First-principles data

We ran r2SCAN+rVV10 on monoclinic GdSc22CrTe12Se24 (Pm, No. 6) and found that its formation enthalpy is -1.72 eV per atom.
When trigonal LuCdAsSe (P3m1, No. 156) is calculated with r2SCAN+rVV10, the formation enthalpy is -1.19 eV per atom.
When triclinic InGa3O6 (indium gallium oxide) (P-1, No. 2) is calculated with DFT (r2SCAN), the formation enthalpy is -2.01 eV per atom.
When Ag6Hg3In2 (P-3) is calculated with DFT (r2SCAN), the formation enthalpy is 0.00 eV per atom.
We ran hybrid DFT (HSE06) on CuReO4 (Cmcm) and found that its formation enthalpy is -1.28 eV per atom.
When tetragonal YOs2B2 (yttrium osmium boride) (P4/nmm, No. 129) is calculated with DFT (r2SCAN), the formation enthalpy is -0.23 eV per atom.
When rhombohedral Zr2TiPb2C2 (zirconium titanium lead carbide) (R-3m, No. 166) is calculated with DFT (r2SCAN), the formation enthalpy is -0.62 eV per atom.
We ran r2SCAN+rVV10 on hexagonal Nb2In2C (niobium indium carbide) (P63/mmc, No. 194) and found that its formation enthalpy is -0.44 eV per atom.
When monoclinic Si9O4N6 (P21, No. 4) is calculated with DFT (r2SCAN), the formation enthalpy is -1.61 eV per atom.
When trigonal InGa2F9 (indium gallium fluoride) (P321, No. 150) is calculated with DFT (r2SCAN), the formation enthalpy is -2.85 eV per atom.
We ran r2SCAN+rVV10 on monoclinic Ra24Ba4In24OSe19 (Cm, No. 8) and found that its formation enthalpy is -1.47 eV per atom.
When tetragonal Pt-Pb-Sn compound Pt6PbSn (I4/mmm, No. 139) is calculated with DFT (r2SCAN), the formation enthalpy is -0.20 eV per atom.
We ran DFT (r2SCAN) on tetragonal Ta-Nb-Hg-Bi compound Ta14Nb8HgBi4 (P4/mmm, No. 123) and found that its formation enthalpy is 0.00 eV per atom.
We ran DFT (r2SCAN) on orthorhombic Cu2Nb3O10 (copper niobium oxide) (Pbcn, No. 60) and found that its formation enthalpy is -2.19 eV per atom.
We ran DFT (r2SCAN) on trigonal NaLaSi4 (sodium lanthanum silicide) (P-3m1, No. 164) and found that its formation enthalpy is -0.31 eV per atom.
When cubic RaNbO3 (radium niobium oxide) (Pm-3m, No. 221) is calculated with DFT (r2SCAN), the formation enthalpy is -3.01 eV per atom.
When monoclinic Co-Ni-Pt compound Co2NiPt3 (C2/m, No. 12) is calculated with DFT (r2SCAN), the formation enthalpy is -0.10 eV per atom.
We ran DFT (r2SCAN) on cubic Li-La-Tl compound LiLa4Tl3 (Im-3m, No. 229) and found that its formation enthalpy is -0.43 eV per atom.
We ran r2SCAN+rVV10 on stishovite (SiO2) (P42/mnm) and found that its formation enthalpy is -2.96 eV per atom. As measured, SiO2 (P42/mnm) has a formation enthalpy of -874.4 kJ/mol, or -3.0207 eV/atom (stishovite, 298 K).
We ran DFT (r2SCAN) on trigonal Zr4Al2C5 (zirconium aluminum carbide) (P-3m1, No. 164) and found that its formation enthalpy is -0.75 eV per atom.
When monoclinic MnSc2Hf2N5 (manganese scandium hafnium nitride) (C2/m, No. 12) is calculated with DFT (r2SCAN), the formation enthalpy is -1.82 eV per atom.
We ran r2SCAN+rVV10 on TlMo3Re3Te6Se2 (R3) and found that its formation enthalpy is -0.33 eV per atom.
When Zr3TaN4 (Cmmm) is calculated with DFT (r2SCAN), the formation enthalpy is -1.71 eV per atom.
When SnNb8O21 (P2/c) is calculated with DFT (r2SCAN), the formation enthalpy is -2.80 eV per atom.